First-principles data

We ran r2SCAN-D4/SMD//B3LYP-D4 with no outer waters on the aqueous equilibrium [WO2(C2H4O2)(OH)2(H2O)] + C2H4O2 ⇌ [WO2(C2H4O2)2(OH)2] + H2O (ligand, in any protonation state: acetate) (remark: not checked against measurements, and ωB97M-V/SMD's mean absolute error on binding constants is 8.1 log units) and found that its log10 of the equilibrium constant at 25 °C is -2.2.